Task: estimate the revPBE result for a (110) slab of In-Sn compound In<sub>6</sub>Sn (space group C2/m, monoclinic) (slab thickness = 9.7 Å).
Answer: density of states within about 0.2 eV of the Fermi level 0.408 states/eV per atom